We ran r²SCAN+rVV10 on tetragonal AgTcO₄(001)/triclinic HfZrO₄(001) [baddeleyite (001)] and found that its work of separation W_sep is 1.60 J/m^2, its shortest interfacial contact distance is 2.18 Å and its interface dipole potential step ΔV is -0.230 eV. We ran r²SCAN+rVV10 on 1T-PdTe₂(0001)/fluorite-type HgF₂(111) (remark: this method failed a lab check: work of separation) and found that its work of separation W_sep is 0.797 J/m^2. When Pm-3m LuPd(100) on R3c LiTaO3(11-20) is calculated with r²SCAN+rVV10 (remark: this method failed a lab check: work of separation), the work of separation W_sep is 2.37 J/m^2. When marcasite-type CuSe₂(010)/rhombohedral InF₃(101̄4), lattice match 2 is calculated with r²SCAN+rVV10 (remark: this method failed a lab check: work of separation), the work of separation W_sep is 0.702 J/m^2. When cubic KBr(100)/orthorhombic GeSe(100) is calculated with r²SCAN+rVV10, the work of separation W_sep is 0.293 J/m^2, the shortest interfacial contact distance is 3.31 Å and the interface dipole potential step ΔV is -0.527 eV. When cubic GaSb(111)B/rhombohedral Bi₄Te₃(101̄4), lattice match 2 is calculated with r²SCAN+rVV10, the work of separation W_sep is 0.790 J/m^2, the shortest interfacial contact distance is 2.64 Å and the interface dipole potential step ΔV is 0.262 eV. We ran r²SCAN+rVV10 on cubic SrF₂(110)/tetragonal BaSrTi₂O₆(110) [perovskite (100)], lattice match 2 and found that its work of separation W_sep is 1.37 J/m^2, its shortest interfacial contact distance is 2.01 Å and its interface dipole potential step ΔV is -1.14 eV. We ran r²SCAN+rVV10 on Fm-3m Cu(100) on Fm-3m NaI(100) (remark: this method failed a lab check: work of separation) and found that its work of separation W_sep is 0.541 J/m^2.